First-principles data

Formula & Space group & Case & Functional & Vacuum work function [eV] \\
\hline
IrAl3(100) & P4_2/mnm & 6.5 Å thick film & r2SCAN+D3(BJ) & 4.4 \\